DFT results

We ran RPBE//rev-vdW-DF2 on the reaction Hf(NH2)Cl4* → Hf(HCl)(NH)Cl3* on Hf/N-terminated HfN(100) (remark: no saddle was found on the path) and found that its energy of the highest point on the proposed path relative to the adsorbed reactant is 1.82 eV.
When *MoOF4 → *MoOF3 + *F over Mo(321) is calculated with optB88-vdW//rev-vdW-DF2 (remark: the same calculation in rev-vdW-DF2 missed its lab check; it probably has a faster way to split; no saddle, as the path falls straight to the products; further bonds break past the saddle), the energy of the highest point on the proposed path relative to the adsorbed reactant is 0.02 eV and the barrier along the proposed path, relative to the gas-phase reactant is -4.44 eV.
We ran RPBE//rev-vdW-DF2 on the surface reaction Si2H6(ads) → SiH3SiH2(ads) + H(ads) on Co/Si-terminated CoSi(100) initially covered with CO at 3.4 per nm² (simulation cell of 1.17 nm² in the surface plane) (remark: it may split as it lands; no saddle was found on the path) and found that its energy of the highest point on the proposed path relative to the adsorbed reactant is 0.03 eV.
When the reaction Al(CH3)2Cl* → Al(CH3)2* + Cl* on Al-terminated γ-TiAl(110) precovered with 3.7 CH3CH(CH3)O per nm² (simulation cell of 1.37 nm² in the surface plane) is calculated with rev-vdW-DF2 (remark: this method missed its lab check on clean surfaces' barriers; an adsorbed state may be short-lived; the layer rearranges into a higher form than its reference, and a lower one may exist; the search may have missed a lower arrangement of the layer; no saddle, as the path falls straight to the products), the energy of the highest point on the proposed path relative to the adsorbed reactant is 0.23 eV.
When Si2H6(a) → SiH3SiH2(a) + H(a) on Si-terminated Mo3Si(110) predosed to a coverage of 8.9 Cl atoms/nm² (simulation cell of 1.35 nm² in the surface plane) is calculated with RPBE//rev-vdW-DF2 (remark: an adsorbed state may be short-lived; the layer rearranges into a higher form than its reference, and a lower one may exist; no saddle, and the path may rise further; the reactant is unbound in this method, so this means little), the energy of the highest point on the proposed path relative to the adsorbed reactant is 2.13 eV.
We ran r²SCAN+rVV10//rev-vdW-DF2 on the reaction CuI* → Cu* + I* on Al-terminated θ-CuAl2(001) precovered with 19.2 H per nm² (simulation cell of 1.46 nm² in the surface plane) (remark: the same calculation in rev-vdW-DF2 missed its lab check on clean surfaces' barriers; the layer rearranges into a higher form than its reference, and a lower one may exist; no saddle was found on the path) and found that its energy of the highest point on the proposed path relative to the adsorbed reactant is 0.66 eV, its ΔE from the separately adsorbed products to the top of the proposed path is 0.74 eV, its barrier along the proposed path, relative to the gas-phase reactant is -3.37 eV and its E_max(covered) − E_max(clean) along the proposed path, each referenced to the gas is 0.02 eV.
When the reaction Ti(CH3)2Cp2* → Ti(cyclo[CCHCHCHCH])(CH3)2(Cp)* + H* on Si-terminated C54-TiSi2(111) precovered with 3.9 N(CH3)2 per nm² (1.82 nm² cell) is calculated with rev-vdW-DF2 (remark: this method missed its lab check on clean surfaces' barriers; the surface itself rearranges; the layer rearranges into a higher form than its reference, and a lower one may exist; the search may have missed a lower arrangement of the layer; the barrier may be far too high, as the top wasn't joined to the reactant; no saddle, as the path falls straight to the products), the energy of the highest point on the proposed path relative to the adsorbed reactant is 2.41 eV and the barrier along the proposed path, relative to the gas-phase reactant is 1.85 eV.
We ran optB88-vdW//rev-vdW-DF2 on the reaction Zr(cyclo[CCHCHCHCH])(CH3)2(Cp)* → Zr(CH3)2(Cp)* + cyclo[CCHCHCHCH]* on Al-terminated D023-ZrAl3(110) (remark: the same calculation in rev-vdW-DF2 missed its lab check; no saddle was found on the path) and found that its energy of the highest point on the proposed path relative to the adsorbed reactant is 0.28 eV.
We ran rev-vdW-DF2 on the elementary step cyclo[CH(SiCl3)CHCHCHCH]* → (Cp)* + SiCl3* on Sc/Si-terminated (010) ScSi in the c < a < b axis convention (remark: this method missed its lab check; no saddle was found on the path) and found that its energy of the highest point on the proposed path relative to the adsorbed reactant is 0.00 eV and its barrier along the proposed path, relative to the gas-phase reactant is -1.87 eV.
We ran r²SCAN+rVV10//rev-vdW-DF2 on the surface step SiH4* → SiH3* + H* on the Ni termination of δ-Ni2Si(100) (cell axes b < a < c) covered beforehand with 5.7 CO per nm² (simulation cell of 1.05 nm² in the surface plane) (remark: the same calculation in rev-vdW-DF2 missed its lab check on clean surfaces' barriers; the layer rearranges into a higher form than its reference, and a lower one may exist; it may split as it lands; no saddle was found on the path) and found that its energy of the highest point on the proposed path relative to the adsorbed reactant is 0.05 eV.
When the reaction Al(iPr-amd)(C2H5)* → Al(iPr-amd)* + C2H5* on Al-terminated NiAl(100) (iPr-amd: N,N'-diisopropylacetamidinate) is calculated with rev-vdW-DF2 (remark: this method missed its lab check; the barrier may be far too high, as the top wasn't joined to the reactant; no saddle, as the path falls straight to the products), the energy of the highest point on the proposed path relative to the adsorbed reactant is 1.08 eV.
We ran rev-vdW-DF2 on the reaction cyclo[C(CH2CH3)(SiH2)CHCHCHCH]* → cyclo[C(CH2CH3)(SiH)CHCHCHCH]* + H* on Co/Si-terminated CoSi2(110) (remark: this method missed its lab check; no saddle was found on the path) and found that its energy of the highest point on the proposed path relative to the adsorbed reactant is 0.12 eV.